crystal; system; method; remark; ΔG‡ of TS3 (step with 2 H transfers) with respect to the separated reactants at 25 °C [kJ mol⁻¹]
aqueous cleavage of the Si-C bond of SiF3-C≡CH (a cluster model of a low-k film, as made or after a plasma) by OH⁻; extra explicit waters: 3, etchant: 1 M, mechanism: associative; LC-ωPBE-D3(BJ)/SMD//B3LYP-D4; "this method missed its lab check; in ωB97M-V/SMD it lies below a neighboring minimum, so is no barrier from that side"; -10.2